Dy3GaS6 (Cmc21)
functional: r²SCAN
electron-phonon coupling λ with 0.1 electrons per atom in r2SCAN: 0.58
logarithmic mean energy of the phonons that couple with 0.1 electrons per atom in r2SCAN: 14.6 meV
superconducting temperature by anisotropic theory with 0.1 electrons per atom in r2SCAN: 3.3 K
superconducting temperature with 0.1 electrons per atom in r2SCAN: 3.2 K

ordered Ba0.8Sr0.2O (I4/m)
functional: r²SCAN
electron-phonon coupling λ with 0.1 electrons per atom in r2SCAN: 0.29
logarithmic mean energy of the phonons that couple with 0.1 electrons per atom in r2SCAN: 20.2 meV
superconducting temperature by anisotropic theory with 0.1 electrons per atom in r2SCAN: 0.0 K
superconducting temperature with 0.1 electrons per atom in r2SCAN: 0.0 K

ZnSc2Se4 (Fd-3m)
functional: r²SCAN
electron-phonon coupling λ with 0.1 electrons per atom in r2SCAN: 0.19
logarithmic mean energy of the phonons that couple with 0.1 electrons per atom in r2SCAN: 17.5 meV
superconducting temperature by anisotropic theory with 0.1 electrons per atom in r2SCAN: 0.0 K
superconducting temperature with 0.1 electrons per atom in r2SCAN: 0.0 K

PuBr3-type DyCl3
functional: r²SCAN
electron-phonon coupling λ with 0.1 electrons per atom in r2SCAN: 0.51
logarithmic mean energy of the phonons that couple with 0.1 electrons per atom in r2SCAN: 7.6 meV
superconducting temperature by anisotropic theory with 0.1 electrons per atom in r2SCAN: 1.6 K
superconducting temperature with 0.1 electrons per atom in r2SCAN: 1.0 K

LiSrAs (Pnma)
functional: r²SCAN
remark: the doped crystal may be unstable
electron-phonon coupling λ with 0.1 electrons per atom in r2SCAN: 0.40
logarithmic mean energy of the phonons that couple with 0.1 electrons per atom in r2SCAN: 13.1 meV
superconducting temperature by anisotropic theory with 0.1 electrons per atom in r2SCAN: 0.8 K
superconducting temperature with 0.1 electrons per atom in r2SCAN: 0.6 K

La3AlTe6 (Cmc2_1)
functional: r²SCAN
electron-phonon coupling λ with 0.1 electrons per atom in r2SCAN: 0.36
logarithmic mean energy of the phonons that couple with 0.1 electrons per atom in r2SCAN: 9.9 meV
superconducting temperature by anisotropic theory with 0.1 electrons per atom in r2SCAN: 0.2 K
superconducting temperature with 0.1 electrons per atom in r2SCAN: 0.2 K

Sc2GeTe4 (C2/m)
functional: r²SCAN
electron-phonon coupling λ with 0.1 electrons per atom in r2SCAN: 0.45
logarithmic mean energy of the phonons that couple with 0.1 electrons per atom in r2SCAN: 8.7 meV
superconducting temperature by anisotropic theory with 0.1 electrons per atom in r2SCAN: 0.7 K
superconducting temperature with 0.1 electrons per atom in r2SCAN: 0.6 K